At the hybrid DFT (HSE06) level, La4Y2O9 in C2/m shows a computed bandgap of 5.42 eV. According to hybrid DFT (HSE06), Sc7RhO12 in C2/c has a formation enthalpy of -3.38 eV/atom. At the DFT (r2SCAN) level, a (210)-oriented Zn3P2S8 surface in P-4n2 (remark: may be polar) shows an E_surf of 0.42 J/m². According to DFT (r2SCAN), MoNbO4 in P2_1 has a shear modulus μ of 107 GPa and a Young's modulus of 281 GPa. According to DFT (r2SCAN), a (201)-oriented CuPt surface in P4/mmm has a vacuum work function of 5.06 eV. At the r2SCAN+U level, a Va_Ni^0 center in Ba3Ni6V2O24As4 in P1 shows a total magnetic moment change ΔM upon vacancy formation of 0.00 μB. Experimentally, AlPd (rhombohedral, R-3) has a density of 7.75 g/cm³ (298 K, X-ray density, X-ray diffraction). At the DFT (r2SCAN) level, B20 AlPd shows a crystal density of 7.71 g/cc, an energy relative to the most stable decomposition products of -92 meV per atom, a cohesive energy of 4.78 eV/atom and a N(E_F) of 0.25 per eV per atom. At the DFT (r2SCAN) level, Be2GeSiN4 in I-4 shows a clamped-ion permittivity ε_∞ computed with the r2SCAN functional of 4.59. At the r2SCAN+rVV10 level, NbO5P in P2_12_12_1 shows a computed bandgap of 3.23 eV. According to DFT (r2SCAN), the (111) surface of LaNiPdP2 in P4/nmm (no spin) has a vacuum work function of 3.90 eV. According to r2SCAN+rVV10, TlAl3B4O12 in R32 has a lowest hole effective mass in any crystal direction of 5.42 m₀, an abs(E_v↑ − E_v↓) of 0.00 eV and an energy separation between the highest and second-highest valence bands at the VBM k-point of 0.46 eV. According to DFT (r2SCAN), the (011) surface of WMoCo2B2 in Pmn21 (no spin) has an E_surf of 3.89 J/m². At the r2SCAN+rVV10 level, ordered MoTe1.5Se0.5 in P3m1 shows a magnetization M of 0.00 μB/atom. According to DFT (r2SCAN), Y11Ge10 in I4/mmm has a mean E_vac for a set of vacancies of 0.81 eV. According to DFT (r2SCAN), Au2Ni3Ca3 in R-3m has a formation enthalpy of -0.38 eV/atom. At the DFT (r2SCAN) level, VCe6O12 in R-3 shows a formation enthalpy of -3.57 eV/atom. In experiments on CdLi2SiS4 (Pmn21), the band gap is 3.76 eV (orthorhombic). According to hybrid DFT (HSE06), wurtz-stannite CdLi2SiS4 has a computed min. direct gap of 3.90 eV and a computed SOC-corrected band gap of 3.87 eV. According to DFT (r2SCAN), InPd2Ni2Ac5 in P4/mbm has a formation enthalpy of -0.49 eV/atom. At the DFT (r2SCAN) level, PaFeGe in F-43m shows a magnetization M of 0.33 μB/atom. At the DFT (r2SCAN) level, Ga9As8N in P1 shows a crystal density of 5.41 g/cc, an energy relative to the most stable decomposition products of 85 meV per atom and a cohesive energy of 3.35 eV/atom. At the DFT (r2SCAN) level, FeMg11GdSi11O36 in Pm shows a volume of 8.4 Å3/atom. At the SCAN level, Mn3Bi2CaO11 in Pn-3 shows a crystal density of 7.18 g/cc and a N(E_F) of 0.51 per eV per atom. At the band alignment in G0W0 (on r2SCAN's bands) level, a (110)-oriented Na4Si3B3O12Br surface in P-43n (remark: a learned potential puts a cut that couldn't be used 0.54 J/m² lower) shows a G₀W₀ ionization energy (IE) of the lowest-energy facet of 10.15 eV and an electron affinity χ of the lowest-energy surface from G_0W_0 of 1.31 eV. At the NEVPT2 level, Mo2MgO7 in Pa-3 shows a Ni²⁺ ³A_2 → ³T_2 transition energy of 1.05 eV, a ³T1(F) crystal-field transition energy of divalent nickel of 1.77 eV and a Ni²⁺ ³A_2 → ³T_1(P) transition energy of 3.39 eV. According to LDA against the same mixture relaxed again, ThY3Ge3 in R3c (compare: mixture) has a formation energy with respect to competing phases (LDA) of 37 meV per atom. According to DFT (r2SCAN), YFe2B2 in I4/mmm has a computed bandgap of 0.00 eV. At the G0W0 with spin-orbit coupling level, Ge3TeSe2 in P3m1 shows a computed bandgap of 0.63 eV. At the r2SCAN+D4 level, Hf3TeS in P4/nmm shows a computed bandgap of 0.00 eV. According to DFT (r2SCAN), Ni2CdSm4CaO12 in P-1 (remark: 4f moments left out) has a magnetization M of 0.00 μB/atom. At the DFT (r2SCAN) level, VNb7O20 in Immm shows a magnetization M of 0.00 μB/atom. According to RPBE, the (010) surface of Hf7Pd35Te12 in C2/m has an energy of sulfur adsorption with the revised Perdew–Burke–Ernzerhof (RPBE) functional of -0.54 eV. According to DFT (r2SCAN), a (122)-oriented Sn5AlCd5GdSb3As9 surface in P1 has an E_surf of 0.50 J/m².